Within r2SCAN, ScCo3B2 [P6/mmm] is found to have a bulk modulus B0 of 226 GPa.
Within r2SCAN, CeCuSb [P63/mmc] is found to have a highest magnetic moment on any atom of 1.09 μ_B, a μ_0M_s of 0.16 T, an absolute value of the spin polarization at EF of 75 % and an energy change from FM to the most stable non-FM ordering of 20 meV per magnetic atom.